DFT results

According to PBEsol, ZnS [Imm2] (under +0.75% of biaxial strain in the (110) plane) has an a-axis length of 3.763 Å, a lattice constant b of 3.818 Å and a unit cell dimension c of 5.399 Å. At the PBEsol level, InAlN2 [I-42d] shows an a-axis length of 4.700 Å and a unit cell dimension c of 9.206 Å. At the PBEsol level, Ce2O3 [P-3m1] shows an a-axis length of 3.789 Å and a unit cell dimension c of 5.933 Å. In the lab, it shows a = 3.88, c = 6.06 Å (D5_2 type, trigonal). At the r²SCAN+rVV10 level, Sn2GeZnO4 [Pm] shows an a-axis length of 4.647 Å, a lattice constant b of 3.876 Å, a unit cell dimension c of 7.164 Å, a mass density of 5.655 g/cm3, a mean nearest-neighbor separation of 2.027 Å and a cell angle beta (conventional cell) of 90.28 deg. At the PBE level, Ti substituting for In (site 1 of 3) in In3Al2AsP4 [P1] (1 in 9) shows an a-axis length of 4.089 Å, a lattice constant b of 5.811 Å, a unit cell dimension c of 10.84 Å, a ⟨d_NN⟩ (dopant site, 4-fold coordination) of 2.451 Å and a relative change in volume per atom of -0.945 %. According to PBEsol, GeSnO4 [Cmmm] has an a-axis length of 6.451 Å, a lattice constant b of 6.562 Å and a unit cell dimension c of 3.060 Å. According to PBEsol, InAlPBi [R3m] has an a-axis length of 4.318 Å, a unit cell dimension c of 21.06 Å, a mass density of 5.592 g/cm3, a mean nearest-neighbor separation of 2.505 Å and a shortest interatomic distance d_min of 2.362 Å. At the r2SCAN level, Ge2Si7C3 [Cm] shows an a-axis length of 12.98 Å, a lattice constant b of 3.465 Å and a unit cell dimension c of 8.562 Å. According to r2SCAN, SnGeSi2O8 [P1] has an a-axis length of 5.001 Å, a lattice constant b of 5.018 Å and a unit cell dimension c of 7.234 Å. According to r2SCAN, Hf2Ta3NbC6 [Pm] has an a-axis length of 5.539 Å, a lattice constant b of 3.197 Å and a unit cell dimension c of 7.823 Å. At the PBEsol level, cubic TiC shows an a-axis length of 4.293 Å, a mass density of 5.026 g/cm3, a mean nearest-neighbor separation of 2.147 Å and a mean bond length at the C site for 6-fold coordination of 2.147 Å. In the lab, TiC (Fm-3m) shows a = 4.328 Å (face-centred cubic) and a density of 4.9 g/cm³ (fibre). At the LDA level, Co3Al8 [C2/m] shows an a-axis length of 8.320 Å, a lattice constant b of 3.624 Å, a unit cell dimension c of 9.672 Å, a mass density of 4.623 g/cm3, a mean nearest-neighbor separation of 2.538 Å and a cell angle beta (conventional cell) of 104.7 deg.